We ran DFT-PBEsol on indium at the lead position in PbS (space group P63/mmc, #194) (1 out of 18) and found that its calculated gap between filled and empty levels is 0.000 eV.
When vanadium at the sulfur position in GaS (space group R-3m, #166) (x_V = 25%) is calculated with HSE06+D3(BJ) (remark: doubtful: the moment doesn't fit the electron count, so bands are partly filled on this k-mesh), the calculated gap between filled and empty levels is 0.000 eV, the net spin moment of the cell is 1.16 μB and the largest spin moment on one atom is 1.737 μB.